r2SCAN meta-GGA gives VNiRuPt [Pmmm] an interband part of Im ε(ω) at a photon energy of 0.5 eV of 50, an interband part of Im ε(ω) at a photon energy of 0.75 eV of 39, an interband part of Im ε(ω) at a photon energy of 1 eV of 40, an interband part of Im ε(ω) at a photon energy of 1.25 eV of 45, an interband part of Im ε(ω) at a photon energy of 1.5 eV of 52 and an interband part of Im ε(ω) at a photon energy of 2 eV of 49.
r2SCAN meta-GGA gives rhombohedral Rh3Pb2S2 [#166] an average Bader volume per Rh atom of 16.6 Å³, an average Bader volume per Pb atom of 21.5 Å³ and an average Bader volume per S atom of 20.2 Å³.
r2SCAN meta-GGA gives Pd12Cu6Bi [R-3] a Pd 4d orbital occupancy per atom of 9.4, a mean energy of the filled palladium 4d states measured from the Fermi level of -2.57 eV, a Cu 3d orbital occupancy per atom of 9.8, a mean energy of the filled copper 3d states measured from the Fermi level of -2.09 eV, a Bi 6s orbital occupancy per atom of 1.6 and a mean energy of the filled bismuth 6s states measured from the Fermi level of -11.76 eV.
r²SCAN+rVV10 shifted to the HSE06 gap gives BaPb2GeCl8 [P2/m] a n(0) of 2.05, a high-frequency relative permittivity of 4.20, a RI at 589 nm of 2.12, a long-wavelength birefringence of 0.047, a double refraction for 589 nm light of 0.050 and a reciprocal dispersive power of 21.
r²SCAN+U gives monoclinic Mg5VO6 [#12] a V 3d orbital occupancy per atom of 3.6, a centre of gravity of the occupied V 3d states with respect to the top of the valence band of -1.15 eV, an O 2p orbital occupancy per atom of 5.5 and a centre of gravity of the occupied O 2p states with respect to the top of the valence band of -4.98 eV.
r2SCAN meta-GGA gives Ti3Zn2Al2 [Cmmm] an average Bader volume per Ti atom of 12.6 Å³, an average Bader volume per Zn atom of 17.4 Å³ and an average Bader volume per Al atom of 18.2 Å³.
r2SCAN meta-GGA gives the 99Ru Mössbauer spectrum of Nb2RuPt6 [C2/m] a Ru isomer shift δ (vs. Ru metal) of -0.23 mm/s, a nuclear quadrupole coupling constant of ruthenium of -0.38 mm/s, a principal EFG component V_zz at the Ru site of -4.95 ×10²¹ V/m² and a η_Q(Ru) of 0.36.
r2SCAN meta-GGA predicts that LaAuZnGe2 [I-4m2] has a PDOS(E_F) of lanthanum 5d orbitals per eV per atom of La of 0.36, a PDOS(E_F) of lanthanum 4f orbitals per eV per atom of La of 0.14, a PDOS(E_F) of gold 5d orbitals per eV per atom of Au of 0.066, a PDOS(E_F) of zinc 3d orbitals per eV per atom of Zn of 0.008, a PDOS(E_F) of germanium 4s orbitals per eV per atom of Ge of 0.031 and a PDOS(E_F) of germanium 4p orbitals per eV per atom of Ge of 0.18.
r²SCAN+rVV10 predicts that trigonal LiTlPuCl6 [#163] has a m_h* (ab plane) of 3.2 m0 and a hole effective mass along [001] of 1.9 m0.
r²SCAN + SOC predicts that monoclinic C14H16B2F4N4 [#14] has a r2SCAN+SOC band gap of 1.88 eV.
r2SCAN meta-GGA predicts that orthorhombic MnCoB2 [#26] has a minimum B–B interatomic distance of 1.80 Å, a nearest-neighbour Co–B distance of 2.11 Å and a nearest-neighbour Mn–B distance of 2.13 Å.
r2SCAN meta-GGA predicts that monoclinic La8CoRu2 [#12] has a PDOS(E_F) of lanthanum 5d orbitals per eV per atom of La of 0.94, a PDOS(E_F) of lanthanum 4f orbitals per eV per atom of La of 0.083, a PDOS(E_F) of cobalt 3d orbitals per eV per atom of Co of 0.55 and a PDOS(E_F) of ruthenium 4d orbitals per eV per atom of Ru of 0.26.
r2SCAN meta-GGA gives rhombohedral Ba3SbO6 [#148] a mean atomic volume of 17.5 Å³ per atom.
r2SCAN meta-GGA gives orthorhombic ZrNb3B4 [#25] a bare Drude plasma energy of 3.70 eV, a minimum Drude plasma frequency over polarization directions of 2.81 eV, a lowest plasmon energy of 21.27 eV, a solar absorptivity of the opaque material of 46 %, a VLT (10 nm film) of 26 % and a width of the hyperbolic frequency range of 0.00 eV.
r2SCAN meta-GGA gives CuPt-ordered GaAlAs2 a Ga 4s orbital occupancy per atom of 1.1, a centre of gravity of the occupied Ga 4s states with respect to the top of the valence band of -6.78 eV, a Ga 4p orbital occupancy per atom of 1.8, an Al 3p orbital occupancy per atom of 1.7, an As 4s orbital occupancy per atom of 1.4 and a centre of gravity of the occupied As 4s states with respect to the top of the valence band of -10.87 eV.
r2SCAN meta-GGA gives triclinic LiGaMo2O8 [#2] a hole effective mass m_h* at 10° from the (001) normal of 13 m0, a hole mass m_h at 15 degrees from [110] of 21 m0 and a hole mass m_h at 16 degrees from [1−10] of 37 m0.